Calculated properties

GdPtBi [F-43m] by r2SCAN+rVV10 => reflectance at 450 nm 45 %, reflectance at 550 nm 51 %, reflectance at 633 nm 48 %, reflectance at 650 nm 48 %
La5Ru2In [I4/mcm] by r2SCAN => reflectance at 450 nm 57 %, reflectance at 550 nm 60 %, reflectance at 633 nm 63 %, reflectance at 650 nm 63 %